Crystal & Space group & Functional & Result \\
\hline
VMgF$_6$ & C2, #5 & r2SCAN+U & EFG tensor eigenvalue V$_{zz}$ for Mg 0.57 ×10²¹ V/m²; EFG asymmetry parameter η at the Mg site 0.92; magnitude of the Mg quadrupole coupling constant 2.75 MHz; highest ν$_{NQR}$(Mg) 0.736 MHz; EFG tensor eigenvalue V$_{zz}$ for V 10.6 ×10²¹ V/m²; EFG asymmetry parameter η at the V site 0.04 \\
Rh$_4$MgSr$_2$Ge$_3$ & P$\bar{4}$m2, #115 & DFT-r2SCAN & EFG tensor eigenvalue V$_{zz}$ for Sr 1.71 ×10²¹ V/m²; EFG asymmetry parameter η at the Sr site 0.69; magnitude of the Sr quadrupole coupling constant 12.6 MHz; highest ν$_{NQR}$(Sr) 2.02 MHz; EFG tensor eigenvalue V$_{zz}$ for Mg 0.47 ×10²¹ V/m²; EFG asymmetry parameter η at the Mg site 0.00 \\